- aluminum tetraoxycarbide (Al4CO4) (space group Cmc21, #36), hydrogen substituting for oxygen (site 2 of 3), 1 of 16 replaced: DD-r2SCANH calculated largest eigenvalue gap in the neighborhood of the Fermi level 4.501 eV, calculated highest occupied to lowest unoccupied eigenvalue gap 1.764 eV, net spin magnetization integrated over the cell 1 μ_B, maximum local spin moment 0.090 μ_B
- antimony trisulfide (Sb2S3) (space group P-1, #2), 2D slab, 2L: rVV10 (remark: doubtful) hole effective mass (harmonic mean over directions) 1.658 m_0
- La2Pd3IrSn4 (space group C222, #21), zinc substituting for palladium (4-fold site), 1 of 9 replaced: HSE06 density of electronic states g(E) within roughly 0.4 eV on either side of the Fermi level 0.443 states/eV per atom
- Zr3TaC2N2 (space group R-3m, #166), neutral nitrogen vacancy, supercell size: 32 atoms: r2SCAN+SOC density of electronic states g(E) within roughly 0.4 eV on either side of the Fermi level 0.282 states/eV per atom
- Sc4InC2S (space group P-6m2): vdW-DF3-opt1 (remark: doubtful: it includes the strain energy of another functional's geometry) ΔEf -1.07 eV atom⁻¹
- PtPd3In4 (space group R3), Co substituting for Pd, 1 in 12: r2SCAN unit-cell edge length a 7.402 Å, lattice constant c 9.024 Å, average distance from the impurity site to the 13 nearest atoms 2.976 Å, volume change per atom -0.236 %
- RhCu5 (space group R32, #155), neutral copper vacancy (next to 10 Cu and 2 Rh), supercell size: 24 atoms: r2SCAN mean outward displacement of first-shell atoms from the defect site -0.018 Å, largest displacement of a host atom 0.042 Å
- HfGe4SiN8 (space group R3m, #160): PBEsol unit-cell edge length a 5.899 Å, lattice constant c 14.37 Å
- Ni3InBi (space group P-6m2): PBEsol density of electronic states g(E) within roughly 0.2 eV on either side of the Fermi level 0.621 states/eV per atom, G_Hill 44.04 GPa, Hill-averaged Young's modulus 118.5 GPa, elastic stiffness c11 191.4 GPa, elastic stiffness c12 133.4 GPa, elastic stiffness c13 64.13 GPa
- MnCoNiSe3 (space group P21/m), sheet, 2 layers: SOGGA (remark: doubtful) work function 4.77 eV
- LaScTl2Se4 (space group P2/m, #10), neutral scandium vacancy, 32 atoms per supercell, pure elements as reference: r2SCAN+rVV10 (remark: doubtful: the cell, or its vacuum, may be too small for this result) formation enthalpy 6.93 eV
- SnSb2Te4 (space group R-3m, #166), sodium substituting for antimony, 1 of 8 replaced: HSE06 calculated largest eigenvalue gap in the neighborhood of the Fermi level 0.594 eV, calculated highest occupied to lowest unoccupied eigenvalue gap 0.000 eV
- Hf3MnIr2 (space group P4/mmm, #123), (110) surface plane, slab thickness = 6.9 Å: HSE03 work function 4.21 eV
- Pt2Si3 (space group P63/mmc): LDA density of electronic states g(E) within roughly 0.4 eV on either side of the Fermi level 0.286 states/eV per atom
- Sc5ZrIn4 (space group P4/mmm, #123), neutral scandium vacancy (site 2 of 3), 40 atoms per supercell, pure elements as reference: PBEsol formation enthalpy 1.45 eV
- Ba5V5O14 (space group P-3m1, #164): r2SCAN+rVV10 density of electronic states g(E) within roughly 0.4 eV on either side of the Fermi level 0.263 states/eV per atom, spin polarization around the Fermi energy 96.39 %, maximum local spin moment 1.749 μ_B
- Pb2SnSTe2 (space group P-3m1), P substituting for S, 1 in 4: PBEsol (remark: doubtful) energy of substitution 1.38 eV
- Zn2NI (space group Pnma, #62), bromine substituting for iodine, 1 of 8 replaced: HSE06 calculated largest eigenvalue gap in the neighborhood of the Fermi level 2.886 eV, calculated highest occupied to lowest unoccupied eigenvalue gap 2.886 eV
- Fe2Bi5O12 (space group P-1, #2), sulfur substituting for oxygen (site 3 of 4), 1 of 24 replaced: HSE06 (remark: not the ground state) density of electronic states g(E) within roughly 0.4 eV on either side of the Fermi level 0.081 states/eV per atom, spin polarization around the Fermi energy 51.73 %, net spin magnetization integrated over the cell 8 μ_B, maximum local spin moment 2.834 μ_B
- Zn7S4Te3 (space group R3m), Sb substituting for Te (site 1 of 3), 1 in 9: MACE-MPA-0 (machine-learned potential) energy of substitution 1.26 eV
- HCoO2 (space group R-3m), (10-10) surface, 4.1 Å film: TM work function 6.16 eV
- Ba4Ca5 (space group I4/mmm), Sr substituting for Ba, 1 in 12: HSE12 density of electronic states g(E) within roughly 0.4 eV on either side of the Fermi level 1.075 states/eV per atom
- Nb2W2S5Se3 (space group P1, #1), phosphorus substituting for selenium (site 1 of 3), 1 of 6 replaced: r2SCAN+rVV10 unit-cell edge length a 3.305 Å, lattice parameter b 5.729 Å, lattice constant c 12.94 Å, average distance from the impurity site to the 3 nearest atoms 2.421 Å, volume change per atom -0.265 %
- ordered Sn0.5Ge0.5Se (space group P21/c, #14), 2D slab, 1 layer thick: TM calculated min. direct gap 1.498 eV
- Ba3In2O5Se (space group P4/mmm, #123), bismuth substituting for selenium, 1 of 4 replaced: LDA (remark: doubtful: it includes the strain energy of another functional's geometry) energy of substitution 2.86 eV
- Ni2Ge (space group P63/mmc): r2SCAN density of electronic states g(E) within roughly 0.4 eV on either side of the Fermi level 0.549 states/eV per atom
- Cd6ZnTe7 (space group R3m, #160), neutral oxygen interstitial, supercell size: 42 atoms: r2SCAN calculated largest eigenvalue gap in the neighborhood of the Fermi level 1.266 eV, calculated highest occupied to lowest unoccupied eigenvalue gap 1.266 eV
- silver arsenate (Ag3AsO4) (space group P-43n, #218), cadmium substituting for silver, 1 of 12 replaced: r2SCAN density of electronic states g(E) within roughly 0.4 eV on either side of the Fermi level 0.049 states/eV per atom
- Mg2RuCoSb2 (space group C2/c, #15), neutral magnesium antisite on the cobalt site, 24 atoms per supercell, pure elements as reference: r2SCAN (remark: doubtful: it includes the strain energy of another functional's geometry) formation enthalpy 0.44 eV
- VNiGa (space group P-6m2, #187), aluminum substituting for gallium, 1 of 12 replaced: PBEsol (remark: doubtful) net spin magnetization integrated over the cell 1.994 μ_B
- In3Al3P4As2 (space group P3m1, #156), neutral indium vacancy (site 1 of 3), 36 atoms per supercell, pure elements as reference: PBEsol formation enthalpy 3.94 eV
- NiPtBi2 (space group P-3m1), (11-20) surface, 10.7 Å film: mBEEF density of electronic states g(E) within roughly 0.2 eV on either side of the Fermi level 0.543 states/eV per atom